Sn2Ge3C [Cm], Si substituting for Ge (next to 1 Ge and 3 Sn), 1 in 18 by DFT (r2SCAN) -> electronic density of states near the Fermi level (within about 0.4 eV) 0.054 states/eV per atom
rhombohedral tungsten diboride [R-3m, rhombohedral], neutral boron vacancy defect, calculated in a cell of 36 atoms by DFT-PBEsol -> electronic density of states near the Fermi level (within about 0.4 eV) 0.229 states/eV per atom
orthorhombic HfPt7 [Fmmm, orthorhombic] by AM05 -> electronic density of states near the Fermi level (within about 0.4 eV) 0.847 states/eV per atom
orthorhombic HfZr5N3 [Cmmm, orthorhombic], neutral zirconium vacancy defect (site 4 of 4), calculated in a cell of 36 atoms by DFT-PBEsol -> electronic density of states near the Fermi level (within about 0.4 eV) 0.591 states/eV per atom
tetragonal TiTa5Pt2 [P-4m2, tetragonal] by DFT-PBEsol -> electronic density of states near the Fermi level (within about 0.4 eV) 0.829 states/eV per atom
tetragonal YNi2GeP [I4mm, tetragonal] by DFT (r2SCAN) -> electronic density of states near the Fermi level (within about 0.4 eV) 0.491 states/eV per atom
orthorhombic La2Co3NiSi4 [C222, orthorhombic], aluminum substituting for cobalt (site 1 of 3), substitution level 1/9 by DFT (r2SCAN) -> electronic density of states near the Fermi level (within about 0.4 eV) 0.550 states/eV per atom, spin polarisation in the vicinity of the Fermi level 4.23 %, net magnetic moment of the simulation cell (spin only) 8.184 μ_B, highest spin moment of any atom 1.246 μ_B
triclinic MgAg8Sn2 [P-1, triclinic] by DFT (LDA) -> electronic density of states near the Fermi level (within about 0.4 eV) 0.287 states/eV per atom
Hf3Zr2TaN6 [P3m1], S substituting for N (site 5 of 6), 1 in 24 by vdW-DF3-opt2 -> electronic density of states near the Fermi level (within about 0.4 eV) 0.289 states/eV per atom
Fe11Co2Pt2Ni [Pmm2], W substituting for Fe (site 5 of 7), 1 in 22 by r2SCAN+rVV10 -> electronic density of states near the Fermi level (within about 0.4 eV) 0.636 states/eV per atom, spin polarisation in the vicinity of the Fermi level -49.44 %, net magnetic moment of the simulation cell (spin only) 71.31 μ_B, highest spin moment of any atom 3.153 μ_B
ScCo4Al8 [Immm], Cd substituting for Al (next to 5 Al, 4 Co and 1 Sc), 1 in 16 by DFT-PBEsol (remark: doubtful: it relaxed to a cell whose proportions differ from the given one's by over 8%) -> electronic density of states near the Fermi level (within about 0.4 eV) 0.707 states/eV per atom
CsCuAs [P-1] by DFT-PBEsol -> electronic density of states near the Fermi level (within about 0.4 eV) 0.616 states/eV per atom